First-principles data

AlCuW [Imma, #74] was studied in GGA-PBEsol, where its DOS within ~0.2 eV of EF equals 0.316 states/eV per atom.